Simulation summary

orthorhombic HfCuKS$_3$ in Cmcm, #63 was studied in r²SCAN, where its energy above the convex hull equals 0.0 meV/atom, its cohesive energy (E$_{coh}$) equals 4.81 eV atom⁻¹, its calculated density equals 4.90 g/cm3 and its formation enthalpy with spin-orbit coupling equals -1.477 eV atom⁻¹. Within r²SCAN, BiIrO4 in C2/c is found to have a magnetic moment per atom of 0.0 μB/atom. trigonal In$_2$Mg$_2$Se$_5$ in P$\bar{3}$m1, #164 (at 300 K) was studied in r2SCAN+rVV10, where its frequency at which the normalised accumulated lattice thermal conductivity for 100 nm crystallites reaches 50% equals 54 cm^-1 and its frequency at which the normalised accumulated lattice thermal conductivity for 100 nm crystallites reaches 90% equals 92 cm^-1. Within r2SCAN+U and HSE06, RbK2Mn2F7 in I4/mmm is found to have a static k value of 10. Holes in the valence band of BiAl2As in I-42d was studied in r2SCAN with spin–orbit coupling (remark: The undoped crystal's own electrons and holes change the coefficient by 10 μV/K or more up to 10¹⁸ per cm³ at 900 K, and the second set's often at heavier doping and lower temperature too. Those values hang on the gap, and on giving electrons and holes the same relaxation time. r2SCAN usually makes a gap too narrow. HSE06 gives these bands a gap of 1.08 eV), where its (PF/τ)_max (300 K) equals 5.5 ×10¹⁰ W/(m K² s), its (PF/τ)_max (600 K) equals 18 ×10¹⁰ W/(m K² s) and its (PF/τ)_max (900 K) equals 33 ×10¹⁰ W/(m K² s). Within r2SCAN with spin–orbit coupling, Cu2ZnSiTeS3 in Cm (remark: The undoped crystal's own electrons and holes change the coefficient by 10 μV/K or more up to 10¹⁸ per cm³ at 900 K, and the second set's often at heavier doping and lower temperature too. Those values hang on the gap, and on giving electrons and holes the same relaxation time. r2SCAN usually makes a gap too narrow. HSE06 gives these bands a gap of 1.84 eV) is found to have an intrinsic conductivity normalised by the relaxation time τ at 600 K of 9.1e-05 ×10¹⁸ per Ω m s and an intrinsic conductivity normalised by the relaxation time τ at 900 K of 0.0075 ×10¹⁸ per Ω m s. Within r2SCAN with spin–orbit coupling, n-type conduction in monoclinic As$_2$Se$_3$ is found to have a (PF/τ)_max (300 K) of 17 ×10¹⁰ W/(m K² s), a (PF/τ)_max (600 K) of 28 ×10¹⁰ W/(m K² s) and a (PF/τ)_max (900 K) of 36 ×10¹⁰ W/(m K² s). Within r2SCAN+rVV10 and r2SCAN, monoclinic ZnMg$_2$Te$_3$ in Cc, #9 (remark: signs depend on the cell's orientation) is found to have a piezoelectric constant e$_{11}$ of 0.07 C/m², a piezoelectric constant e$_{12}$ of -0.08 C/m², a piezoelectric constant e$_{13}$ of 0.00 C/m², a piezoelectric constant e$_{15}$ of 0.05 C/m², a piezoelectric constant e$_{24}$ of 0.05 C/m² and a piezoelectric constant e$_{26}$ of -0.07 C/m². cubic ordered CdTe$_{0.25}$Se$_{0.75}$ in P$\bar{4}$3m, #215 (at 300 K) was studied in r2SCAN+rVV10, where its lattice heat conductivity equals 3.8 W/(m·K), its k$_L$ (no isotope scattering) equals 3.8 W/(m·K), its κ$_{lat}$ (grain size 100 nm) equals 2.1 W/(m·K), its lattice contribution to the thermal diffusivity equals 2.8 mm²/s, its C$_V$ per unit volume equals 1.34 MJ/(m³ K) and its heat-capacity-weighted anharmonic linewidth (% of frequency) equals 2.9. Within r²SCAN, Al5C3N in P63/mmc is found to have a r.m.s. amplitude of thermal vibration of Al along the c-axis at T = 298 K of 0.070 Å, a u$_{rms}$ of Al perpendicular to c at 298 K of 0.063 Å, a r.m.s. amplitude of thermal vibration of C along the c-axis at T = 298 K of 0.066 Å, a u$_{rms}$ of C perpendicular to c at 298 K of 0.061 Å, a r.m.s. amplitude of thermal vibration of N along the c-axis at T = 298 K of 0.056 Å and a u$_{rms}$ of N perpendicular to c at 298 K of 0.060 Å. Zn3GaAlSe6 in R3 was studied in r²SCAN (remark: without LO-TO splitting), where its highest-frequency Γ mode without LO–TO splitting equals 347 cm^-1. Within r2SCAN with spin–orbit coupling, holes in C6H10N3O6PZn in P-1 (remark: The holes are so heavy that they may hop rather than move in bands, which the calculation assumes) is found to have a S at carrier concentration 1e+18 cm⁻³ and T = 600 K of 758 μV K⁻¹, a S at carrier concentration 1e+19 cm⁻³ and T = 600 K of 560 μV K⁻¹, a S at carrier concentration 1e+20 cm⁻³ and T = 600 K of 361 μV K⁻¹ and a S at carrier concentration 1e+21 cm⁻³ and T = 600 K of 155 μV K⁻¹. Within HSE06 with spin–orbit coupling, p-type carriers in monoclinic SnTiO$_3$ in P2$_1$/m, #11 is found to have a S at carrier concentration 1e+18 cm⁻³ and T = 600 K of 659 μV K⁻¹, a S at carrier concentration 1e+19 cm⁻³ and T = 600 K of 461 μV K⁻¹, a S at carrier concentration 1e+20 cm⁻³ and T = 600 K of 266 μV K⁻¹ and a S at carrier concentration 1e+21 cm⁻³ and T = 600 K of 99 μV K⁻¹. orthorhombic SnSrBa$_2$O in Imma, #74 was studied in r2SCAN with spin–orbit coupling (remark: The undoped crystal's own electrons and holes change the coefficient by 10 μV/K or more up to 10¹⁹ per cm³ at 300 K, up to 10²⁰ at 600 K and up to 10²⁰ at 900 K, and the second set's often at heavier doping and lower temperature too. Those values, of which some even have their sign reversed, hang on the overlap, and on giving electrons and holes the same relaxation time. r2SCAN can close a real gap. HSE06 gives these bands no gap), where its thermoelectric power of the undoped crystal parallel to the a axis at room temperature equals -32 μV K⁻¹, its thermoelectric power of the undoped crystal parallel to the a axis at 600 K equals -31 μV K⁻¹, its thermoelectric power of the undoped crystal parallel to the a axis at 900 K equals -21 μV K⁻¹, its undoped b-axis Seebeck coefficient at room temperature equals -2 μV K⁻¹, its undoped b-axis Seebeck coefficient at 600 K equals 32 μV K⁻¹ and its undoped b-axis Seebeck coefficient at 900 K equals 33 μV K⁻¹. Within r²SCAN, monoclinic CrPbO$_4$ in P2$_1$/c, #14 is found to have a wavenumber of the most intense infrared band of 847 cm^-1, a maximum IR mode intensity of 1175 km/mol, a total integrated IR intensity of 4564 km/mol and a wavenumber of the highest-lying longitudinal polar phonon of 986 cm^-1. triclinic BaFeSe$_2$O$_8$ in P$\bar{1}$, #2 was studied in r2SCAN+U, where its √⟨u_a²⟩ of Ba at 298 K equals 0.102 Å, its root-mean-square displacement of barium atoms along b at 298 K equals 0.104 Å, its r.m.s. amplitude of thermal vibration of Ba along the c-axis at T = 298 K equals 0.119 Å, its √⟨u_a²⟩ of Fe at 298 K equals 0.088 Å, its root-mean-square displacement of iron atoms along b at 298 K equals 0.091 Å and its r.m.s. amplitude of thermal vibration of Fe along the c-axis at T = 298 K equals 0.096 Å. Sr2NdBiO6 in P21/c was studied in r²SCAN, where its static k value equals 20. Within r2SCAN+rVV10, monoclinic ordered CuIn$_{0.5}$Ga$_{0.5}$TeSe in C2, #5 (at 300 K) is found to have an a-axis κ$_{ph}$ within one 100 nm crystallite of 2.8 W/(m·K), a lattice thermal conductivity κ$_L$ of an individual 100 nm crystallite along the b axis of 2.5 W/(m·K) and a lattice thermal conductivity along the c axis within a single 100 nm grain of 2.9 W/(m·K). monoclinic V$_2$BaO$_6$ in C2/m, #12 was studied in r²SCAN (remark: has imaginary modes), where its phonon ω$_{min}$ (imaginary modes negative) equals -34 cm^-1, its frequency of the highest phonon mode equals 1040 cm^-1 and its zone-center wavenumber ν$_{LO}$ of the highest longitudinal mode equals 1038 cm^-1. Within r2SCAN with spin–orbit coupling, monoclinic InSbSe$_4$ in P2/m, #10 (remark: The undoped crystal's own electrons and holes change the coefficient by 10 μV/K or more up to 10²⁰ per cm³ at 300 K, up to 10²¹ at 600 K and up to 10²¹ at 900 K, and the second set's often at heavier doping and lower temperature too. Those values, of which some even have their sign reversed, hang on the overlap, and on giving electrons and holes the same relaxation time. r2SCAN can close a real gap. HSE06 gives these bands a gap of 0.11 eV) is found to have an undoped electrical conductivity over relaxation time along the best-conducting direction at room temperature of 19 ×10¹⁸ per Ω m s, an undoped electrical conductivity over relaxation time along the best-conducting direction at 600 K of 21 ×10¹⁸ per Ω m s, an undoped electrical conductivity over relaxation time along the best-conducting direction at 900 K of 24 ×10¹⁸ per Ω m s, an undoped σ/τ along the second-best conducting axis at room temperature of 13 ×10¹⁸ per Ω m s, an undoped σ/τ along the second-best conducting axis at 600 K of 17 ×10¹⁸ per Ω m s and an undoped σ/τ along the second-best conducting axis at 900 K of 23 ×10¹⁸ per Ω m s. Within r2SCAN and HSE06, trigonal Ru$_2$Sr$_4$O$_9$ in P321, #150 is found to have a wavenumber of the highest-lying longitudinal polar phonon of 777 cm^-1. Within r²SCAN, tetragonal VTaCu$_6$Se$_8$ in P$\bar{4}$m2, #115 is found to have a peak electromechanical coupling k² of the shear thickness mode of 1.1 %, a maximum effective transverse piezoelectric stress constant of a clamped thin film of 0.15 C/m² and a maximum harvesting FOM (e$_{31}$,f)²/(ε_0ε_r) of 0.33 GPa. low clinoenstatite MgSiO$_3$ was studied in r²SCAN, where its single-axis rms displacement u$_{rms}$ (Mg, 0 K) equals 0.050 Å, its single-axis rms displacement u$_{rms}$ (Si, 0 K) equals 0.040 Å and its single-axis rms displacement u$_{rms}$ (O, 0 K) equals 0.053 Å. Within HSE06 with spin–orbit coupling, p-type carriers in double perovskite YNaCs$_2$Cl$_6$ is found to have a S at carrier concentration 1e+18 cm⁻³ and T = 900 K of 827 μV K⁻¹, a S at carrier concentration 1e+19 cm⁻³ and T = 900 K of 629 μV K⁻¹, a S at carrier concentration 1e+20 cm⁻³ and T = 900 K of 430 μV K⁻¹ and a S at carrier concentration 1e+21 cm⁻³ and T = 900 K of 233 μV K⁻¹.